{"compound": "GaTeCl", "space_group": "#58", "method": "rev-vdW-DF2", "calculated band gap [eV]": 2.0}
{"compound": "(HF)(ClF)", "space_group": "#36", "method": "HSE06 hybrid DFT", "calculated band gap [eV]": 4.7}
{"compound": "SrAg2Sn2", "space_group": "I4/mmm", "method": "r²SCAN+rVV10", "calculated band gap [eV]": 0.0}
{"compound": "RbB2F7", "space_group": "C2", "method": "HSE06 hybrid DFT", "calculated band gap [eV]": 10.6}
{"compound": "Zr2TcAg", "space_group": "P4/mmm", "method": "DFT (PBE)", "calculated band gap [eV]": 0.0}
{"compound": "HfMo2", "space_group": "P63/mmc", "method": "r2SCAN meta-GGA", "calculated band gap [eV]": 0.0, "measured": "HfMo2 (Laves): band gap 0 eV (a metal, no gap)"}
{"compound": "CuGaGe2P4", "space_group": "P-42c", "method": "r2SCAN meta-GGA", "calculated band gap [eV]": 0.3}
{"compound": "GeIBr", "space_group": "Pmmn", "method": "HSE06 hybrid DFT", "calculated band gap [eV]": 1.9}
{"compound": "TlHgBr3", "space_group": "#123", "method": "r²SCAN+rVV10", "calculated band gap [eV]": 1.4}
{"compound": "Zr2CN", "space_group": "#123", "method": "r2SCAN meta-GGA", "calculated band gap [eV]": 0.0}
{"compound": "CaCdAsH", "space_group": "#156", "method": "r2SCAN meta-GGA", "calculated band gap [eV]": 1.6}
{"compound": "marcasite-type iron diselenide", "space_group": "#58", "method": "r2SCAN meta-GGA", "calculated band gap [eV]": 0.8, "measured": "band gap 1.0 eV (orthorhombic)"}
{"compound": "BaMgTe2", "space_group": "#26", "method": "HSE06 hybrid DFT", "calculated band gap [eV]": 2.2}
{"compound": "AgAlGeSe4", "space_group": "#82", "method": "HSE06 hybrid DFT", "calculated band gap [eV]": 1.4, "measured": "AgAlGeSe4 (phase not stated): band gap 2.02 eV"}
{"compound": "Na2SnSb2", "space_group": "#122", "method": "DD-r²SCANH with spin-orbit coupling", "calculated band gap [eV]": 1.2}
{"compound": "K2SiP2", "space_group": "#72", "method": "DD-r²SCANH", "calculated band gap [eV]": 2.6}
{"compound": "NaLi2H3", "space_group": "#12", "method": "HSE06 hybrid DFT", "calculated band gap [eV]": 4.7}
{"compound": "KAgSc2O4", "space_group": "#164", "system": "start: r²SCAN", "method": "GW (G0W0@r²SCAN)", "calculated band gap [eV]": 4.5}
{"compound": "LaIn3O6", "space_group": "#146", "method": "HSE06 hybrid DFT", "calculated band gap [eV]": 3.3}
{"compound": "RbNa2BN2", "space_group": "#139", "method": "HSE06 hybrid DFT", "calculated band gap [eV]": 3.2}
{"compound": "CaCN3H3", "space_group": "P-6", "method": "HSE06 hybrid DFT", "calculated band gap [eV]": 4.7}
{"compound": "Nb2GeB2", "space_group": "#166", "method": "r2SCAN meta-GGA", "calculated band gap [eV]": 0.0}
{"compound": "InS", "space_group": "R-3m", "method": "r²SCAN+rVV10", "calculated band gap [eV]": 0.3, "measured": "InS (orthorhombic, Pnnm): band gap 1.9 eV"}
{"compound": "SbAsO3", "space_group": "#9", "method": "HSE06 hybrid DFT", "calculated band gap [eV]": 4.7}
{"compound": "WTeO5", "space_group": "#4", "method": "HSE06 hybrid DFT", "calculated band gap [eV]": 3.9}
{"compound": "magnesium metaborate (MgB2O4)", "space_group": "#60", "method": "HSE06 hybrid DFT", "calculated band gap [eV]": 7.0}
{"compound": "Ca2MgAl2", "space_group": "#71", "method": "r2SCAN meta-GGA", "calculated band gap [eV]": 0.0}
{"compound": "K3TlF4", "space_group": "#221", "method": "DD-r²SCANH with spin-orbit coupling", "calculated band gap [eV]": 6.2}
{"compound": "Cs2YCuBr6", "space_group": "Fm-3m", "method": "r2SCAN meta-GGA", "calculated band gap [eV]": 2.6}
{"compound": "Na3HS", "space_group": "#221", "method": "HSE06 hybrid DFT", "calculated band gap [eV]": 4.3}
{"compound": "Pb3Ti2O7", "space_group": "#59", "method": "r²SCAN+rVV10", "calculated band gap [eV]": 1.9}
{"compound": "CeHg3Se2F6", "space_group": "#164", "method": "HSE06 hybrid DFT", "calculated band gap [eV]": 3.4}